- MoAlSb, slab model of the (100) surface, about 9 Å thick, with In for the outermost Al: r²SCAN work function 4.38 eV
- Co7Ni (space group Fm-3m): r²SCAN lattice constant a 7.007 Å
- Sr2Zn2As3 (space group C2/m), Ag substituting for Zn (site 1 of 2), 1 in 12: HSE06 substitution energy 0.93 eV
- Y2FeAl2Ga4 (space group I4/mmm): PBEsol density of states within about 0.4 eV of the Fermi level 0.474 states/eV per atom, spin polarisation near the Fermi level -36.57 %, largest spin moment on one atom 1.417 μB, magnetocrystalline anisotropy (positive for an easy axis) -0.006 meV/atom, magnetocrystalline anisotropy per volume (positive for an easy axis) -0.053 MJ/m³, orbital moment of the most magnetic element 0.068 μB
- La2Pd3AgP4 (space group C222), Pt substituting for Pd (4-fold site), 1 in 9: r2SCAN+SOC density of states within about 0.4 eV of the Fermi level 0.326 states/eV per atom
- TiSnPt2Se8 (space group P3m1), neutral antisite Sn on the Pt sublattice (site 1 of 2), 36-atom cell: r2SCAN+D3(BJ) mean outward shift of the defect site's first shell of neighbours 0.164 Å, largest shift of a host atom 0.183 Å
- ordered Cd0.5Zn0.5S0.8Se0.2 (space group Cm), neutral Zn vacancy (site 4 of 5), 40-atom cell, from the pure elements: SevenNet-l3i5 (machine-learned potential) formation energy 3.06 eV
- Hf6PtSe2 (space group P-62m): PBEsol density of states within about 0.2 eV of the Fermi level 0.496 states/eV per atom, shear modulus (Hill average) 60.29 GPa, Young's modulus (Hill average) 158.6 GPa, elastic constant C11 218.6 GPa, elastic constant C12 99.27 GPa, elastic constant C13 112.5 GPa
- Ti2Se3 (space group R-3): PET-MAD-S 1.6 (machine-learned potential) shear modulus (Hill average) 47.18 GPa, Young's modulus (Hill average) 114.2 GPa, elastic constant C11 118.8 GPa, elastic constant C12 29.21 GPa, elastic constant C13 44.61 GPa, elastic constant C33 118.3 GPa
- MoNCl3 (space group P-1), neutral Mo vacancy (site 2 of 2), 40-atom cell: B3LYP theoretical widest gap near the Fermi level 2.059 eV, theoretical gap between filled and empty levels 2.059 eV
- Cs2LiCrBr6 (space group P-3m1): SevenNet-0 (machine-learned potential) volume 33.6 Å³ per atom
- In4Al2NP5 (space group Pm), Cd atom occupying an Al lattice site (site 2 of 2), 1 in 4: r²SCAN substitution energy 1.98 eV
- HfPdAgAl (110) (space group F-43m), 11.4 Å film: r2SCAN+D3(BJ)-ATM+SOC theoretical band gap 0.00 eV
- SrHgSn (11-20) (space group P63mc), 4.9 Å film: PBEsol surface energy 0.78 J/m²
- ZnCdSiF8 (space group Cm): r²SCAN mean distance from Zn to its 6 nearest neighbours 2.116 Å, mean distance from Cd to its 6 nearest neighbours 2.257 Å
- monoclinic GdNbO4, Ta atom occupying a Gd lattice site, 1 in 4: mBEEF net spin moment of the cell 21 μB, largest spin moment on one atom 6.819 μB